DFT results

An O atom (bonded to 2 Si at 1.63 to 1.64 Å with an angle of 142°; 3.2 Å from the defect's centre; 1.7 Å into the amorphous SiO2 from the interface) at a Si dangling bond (backed by three Si, a model of the Pb1 centre) (charge 0; spin moment 1 μB; 0.6 Å into the Si from the interface) in a stack of (001) silicon with a nitrided SiO2 dielectric was studied in HSE06 (remark: one small model of the interface), where its IAO atomic charge of oxygen in the electronic ground state equals -0.90 e. Within HSE06 (relaxed in HSE06), vacant O site in low-density amorphous InGaZnO4 (mass density 4.75 g/cm³) (168-atom sample no. 4, Fermi level at the conduction band minimum, against ½O2) (remark: a learned potential made the glass; not checked against measurements; corrected for the glass's own relaxation) is found to have an E_f + Em (lowest formation energy, long-range migration barrier), q = +2 of 4.26 eV. Within r²SCAN on HSE06 geometries, the nitrogen-fluorine pair (N_{C}–F_{C}) in 4H-CSi (4H polytype, charge +1, spin 1/2, on the hexagonal site of C and the quasi-cubic site of C, about C1 symmetry, nucleus: F with 1 Si at 1.61 Å, part of the defect, 2.24 Å from the atom with the most spin) (remark: this charge is never the stable one; in a test radical the isotropic part was over 25% off the all-electron value) is found to have an isotropic ¹⁹F hyperfine coupling constant of 270 MHz and an anisotropic ¹⁹F hyperfine constant b (A∥ = a + 2b) of 45.4 MHz. A C atom (bonded to 3 C and Hf; one of 2 alike) of intact adsorbed Hf(MeCp)2Me(OMe) on dehydrated amorphous SiO2 surface exposing strained silicon atoms and bearing 1.4 free OH groups per square nanometer (coverage 0.69 per nm²) was studied in HSE06 ΔSCF on r²SCAN+rVV10 geometries (remark: its lab check passed, but had no case like this; one small patch, and a learned potential made the glass; the surface is metastable, as it has a lower form), where its C 1s XPS peak position on a binding-energy scale zeroed at the adsorbate-free surface's vacuum level and calibrated with one measured line equals 289.82 eV. Nitrogen-site phosphorus in α-GaN (net spin 1 μB at charge +1 and 0 μB at charge 0) was studied in r2SCAN (remark: one charge would lose its carrier to a band; depends on the cell's size; such values missed their lab check), where its relaxation energy in charge state +1, from the equilibrium geometry of charge state 0 equals 0.19 eV, its Huang–Rhys S of the final charge state +1 after a vertical transition at the geometry of charge state 0 equals 3.1, its effective phonon energy ħΩ in charge state +1, along the +1/0 configuration coordinate equals 28 meV, its relaxation energy in charge state 0, from the equilibrium geometry of charge state +1 equals 0.22 eV, its Huang–Rhys S of the final charge state 0 after a vertical transition at the geometry of charge state +1 equals 3.5 and its effective phonon energy ħΩ in charge state 0, along the +1/0 configuration coordinate equals 38 meV. The 14 O atoms (those within 4 Å of the defect) at an O vacancy (charge 0; the missing O was bonded to 1 In and 2 Ga; nearest metals Ga at 1.5 Å, Ga at 1.6 Å, In at 2.7 Å, Zn at 3.3 Å and In at 3.5 Å) in amorphous oxide with a metal composition of In:Ga:Zn = 1:3:2 was studied in r2SCAN (remark: not checked against measurements; a learned potential made the glass), where its mean initial-state O 1s core-level shift (CLS) in binding energy vs. the same atoms without the defect equals -0.08 eV. Within r²SCAN+rVV10//rev-vdW-DF2, Cl transfer from adsorbed SiCl3OC(CH3)(CHC(CH3)(O)) to the Si-terminated IrSi(011) surface (lattice constants b < a < c) to give SiCl2OC(CH3)(CHC(CH3)(O))* and Cl* (remark: the same calculation in rev-vdW-DF2 missed its lab check) is found to have a TS energy vs. gas-phase reactant of -1.68 eV. Within HSE06, the hydrogen-hydrogen pair (H_{i}–H_{i}) in rhombohedral AlLaO3 (space group #167) (in its lowest form at each charge) (remark: rough, as the host's stress is far from linear; not checked against measurements) is found to have a P_min (q = 0), lowest principal value of the elastic dipole tensor Pij (P > 0 for expansion) of 0.8 eV, an intermediate eigenvalue of the elastic dipole tensor in charge state 0 (positive for lattice expansion) of 12.3 eV and a maximum eigenvalue of the elastic dipole tensor Pij for q = 0 (positive = expansive) of 16.9 eV. Within r2SCAN, interstitial H near the interface of Al2O3 on As-terminated In0.5Ga0.5As(001) (0.3 Å into the amorphous Al2O3 from interface 2, the lower As-terminated (001) face of In0.5Ga0.5As against Al2O3, bonded to 1 O at charge +1, bonded to 2 Al at charge -1) (remark: one site in one model; one charge is only metastable; includes a wider rearrangement of the stack; the H stays a proton, with its electrons on the stack's own atoms; the same calculation in HSE06 missed its lab check) is found to have a +1/0 trap level above the In0.5Ga0.5As valence band edge of 0.59 eV. The reaction Al(acac)2* + Hacac(g) → Al(acac)3* + H* (on O) at a top Al atom (originally bonded to 3 O) on clean α-Al2O3(0001) (1.37 nm² cell) was studied in RPBE//r²SCAN+rVV10 (remark: not checked against measurements; a state may be metastable; crowded by its periodic images), where its ΔE of ligand uptake equals -0.03 eV. gaseous Rh(O2CH)⁻ (quartet, anion of: (formato)rhodium) was studied in ωB97X-D3(BJ) (remark: a ground state's spin is unsure), where its zero point energy (ZPE) equals 0.616 eV, its lowest normal-mode frequency (harmonic) equals 134 cm-1 and its maximum harmonic vibrational wavenumber equals 2874 cm-1. The reaction [C5H14NSi]* + Zr(NMe2)4 → NMe2* + [C5H14NSi]Zr(NMe2)3* (Zr(NMe2)4 = tetrakis(dimethylamido)zirconium) at a full inhibitor layer of (dimethylamino)trimethylsilane (bound by SiMe3(NMe2) → SiC5H14N* + ½ H2; 2.0 per nm²) on bare W(110) slab (1.48 nm² cell, gas at 10 Pa) was studied in transition-state theory on r²SCAN+rVV10 (remark: not checked against measurements; with estimated vibrations), where its log10 of the forward prefactor in s⁻¹ at 250 °C, with the adsorbed state as the initial state equals 8.0 and its log10 of the first-order rate constant for reaction of the adsorbed species, in s⁻¹, at 250 °C equals -10.9.